- Ni0.75Ir0.25Ge [Pnma], random mixed crystal: r2SCAN alloy formation energy relative to the end members -14.5 meV/atom, solid-solution interaction parameter W -0.155 eV per shared site, volumetric mass density 9.82 g cm⁻³, volume in excess of the Vegard's law prediction 0.5 %
- Ti0.75Hf0.25 [P63/mmc], random alloy: r2SCAN alloy formation energy relative to the end members 29.5 meV/atom, solid-solution interaction parameter W 0.157 eV per shared site, volumetric mass density 7.19 g cm⁻³, volume in excess of the Vegard's law prediction 0.6 %
- Cu2ZnSiSeS3 [Pmn21], random mixed crystal: r2SCAN alloy formation energy relative to the end members 6.5 meV/atom, solid-solution interaction parameter W 0.070 eV per shared site, volumetric mass density 4.40 g cm⁻³, volume in excess of the Vegard's law prediction -0.1 %
- LaTi0.5Ga0.5O3 [Pnma], random alloy: r2SCAN+U alloy formation energy relative to the end members 6.8 meV/atom, solid-solution interaction parameter W 0.136 eV per shared site, total spin moment per atom 0.00 μ_B/atom, volumetric mass density 6.66 g cm⁻³, volume in excess of the Vegard's law prediction 0.4 %
- Si0.262Ge0.738O2 [P42/mnm], random mixed crystal: r2SCAN alloy formation energy relative to the end members 17.0 meV/atom, solid-solution interaction parameter W 0.264 eV per shared site, volumetric mass density 5.78 g cm⁻³, volume in excess of the Vegard's law prediction 0.1 %
- MnPd0.75Ir0.25 [P4/mmm], random mixed crystal: r2SCAN alloy formation energy relative to the end members 19.8 meV/atom, solid-solution interaction parameter W 0.211 eV per shared site, total spin moment per atom 0.00 μ_B/atom, volumetric mass density 10.46 g cm⁻³, volume in excess of the Vegard's law prediction 0.7 %
- LaV0.625Sc0.375O3 [P21/c], random alloy: r2SCAN+U alloy formation energy relative to the end members 6.7 meV/atom, solid-solution interaction parameter W 0.143 eV per shared site, volumetric mass density 6.21 g cm⁻³, volume in excess of the Vegard's law prediction 0.2 %
- Ni0.75Ca0.25Nb2O6 [Pbcn], random alloy: r2SCAN+U alloy formation energy relative to the end members 13.9 meV/atom, solid-solution interaction parameter W 0.665 eV per shared site, total spin moment per atom 0.17 μ_B/atom, volumetric mass density 5.35 g cm⁻³, volume in excess of the Vegard's law prediction 0.5 %
- Nb0.75Sc0.25B2 [P6/mmm], random alloy: r2SCAN alloy formation energy relative to the end members -76.7 meV/atom, solid-solution interaction parameter W -1.228 eV per shared site, volumetric mass density 6.09 g cm⁻³, volume in excess of the Vegard's law prediction -1.1 %
- GaS0.375Se0.625 [P63/mmc], random mixed crystal: r2SCAN+rVV10 alloy formation energy relative to the end members 4.4 meV/atom, solid-solution interaction parameter W 0.037 eV per shared site, volumetric mass density 4.63 g cm⁻³, volume in excess of the Vegard's law prediction 0.4 %
- Sr3VPO8 [R-3m], random mixed crystal: r2SCAN alloy formation energy relative to the end members 2.6 meV/atom, solid-solution interaction parameter W 0.066 eV per shared site, volumetric mass density 4.50 g cm⁻³, volume in excess of the Vegard's law prediction 0.0 %
- RuZr0.767Si0.233 [Pm-3m], random mixed crystal: r2SCAN alloy formation energy relative to the end members 22.3 meV/atom, solid-solution interaction parameter W 0.250 eV per shared site, volumetric mass density 9.12 g cm⁻³, volume in excess of the Vegard's law prediction 0.7 %
- ZnSi0.643Ge0.357As2 [I-42d], random mixed crystal: r2SCAN alloy formation energy relative to the end members 0.9 meV/atom, solid-solution interaction parameter W 0.016 eV per shared site, volumetric mass density 4.93 g cm⁻³, volume in excess of the Vegard's law prediction 0.0 %
- MoTe1.767Se0.233 [P63/mmc], random mixed crystal: r2SCAN+rVV10 alloy formation energy relative to the end members 6.4 meV/atom, solid-solution interaction parameter W 0.093 eV per shared site, volumetric mass density 7.47 g cm⁻³, volume in excess of the Vegard's law prediction 0.5 %
- MgSe0.104Te0.896 [P63mc], random mixed crystal: r2SCAN+rVV10 alloy formation energy relative to the end members 5.6 meV/atom, solid-solution interaction parameter W 0.121 eV per shared site, volumetric mass density 3.74 g cm⁻³, volume in excess of the Vegard's law prediction -0.1 %
- Si2.667Ge0.333N4 [P63/m], random mixed crystal: r2SCAN alloy formation energy relative to the end members 3.5 meV/atom, solid-solution interaction parameter W 0.083 eV per shared site, volumetric mass density 3.47 g cm⁻³, volume in excess of the Vegard's law prediction -0.1 %